Computed values

AgCl3Ni [R3c] by DFT-r2SCAN → theoretical VBM–CBM gap 1.76 eV
CuMnO4 [Cmcm] by DFT-r2SCAN → theoretical VBM–CBM gap 0.00 eV
MnGaSb2O6 [P-1] by DFT-HSE06 → theoretical VBM–CBM gap 2.83 eV
tetragonal perovskite strontium tin oxide by DFT-HSE06 → theoretical VBM–CBM gap 3.54 eV; vs expt.: SrSnO3 (perovskite, Pnma): optical gap 4.06 eV
Dy2Ir2In [P4/mbm] by DFT-PBE (remark: 4f levels left out) → theoretical VBM–CBM gap 0.00 eV
AuC4Cs3 [I-4m2] by DFT-HSE06 → theoretical VBM–CBM gap 3.29 eV
AuKSe2 [P4/mbm] by DFT-HSE06 → theoretical VBM–CBM gap 1.75 eV
As3Au3Ba2Ra4 [P-3m1] by r2SCAN+rVV10 → theoretical VBM–CBM gap 0.69 eV
RaPbBr4 [R-3m], start: r²SCAN by GW (G0W0 from r2SCAN) → theoretical VBM–CBM gap 5.49 eV
MgMnN2 [I-42d] by DFT-r2SCAN → theoretical VBM–CBM gap 0.00 eV
KNi2TeSe [P4/mmm] by DFT-r2SCAN → theoretical VBM–CBM gap 0.00 eV
Cl6HgPb2 [P-62m] by r2SCAN+rVV10 → theoretical VBM–CBM gap 2.68 eV
Si2ON2 [R3] by DFT-HSE06 → theoretical VBM–CBM gap 6.20 eV
O6PdSb2 [P-31m] by DFT-r2SCAN → theoretical VBM–CBM gap 1.45 eV
HgLi4O3 [P-1] by DFT-r2SCAN → theoretical VBM–CBM gap 2.64 eV
Hf3Li2O7 [P-1] by DFT-HSE06 → theoretical VBM–CBM gap 6.30 eV
Ba3CoNaO8V [P3m1] by DFT-r2SCAN → theoretical VBM–CBM gap 1.33 eV
AgGaI4 [I-4] by DFT-HSE06 → theoretical VBM–CBM gap 3.46 eV
Rb3S4Ta [I-43m] by DFT-HSE06 → theoretical VBM–CBM gap 3.57 eV
I12MgZr6 [R-3] by r2SCAN+D3 → theoretical VBM–CBM gap 0.12 eV
AgSe6Zr3 [P31m], without spin polarization by r2SCAN+rVV10 → theoretical VBM–CBM gap 0.00 eV
PbTi3 [P6_3/mmc] by DFT-r2SCAN → theoretical VBM–CBM gap 0.00 eV
rock-salt strontium monoxide, start: HSE06 by GW (G0W0 from HSE06) → theoretical VBM–CBM gap 6.07 eV; vs expt.: band gap 5.8 eV
MoHg2P2S2 [P3m1] by DFT-HSE06 → theoretical VBM–CBM gap 0.32 eV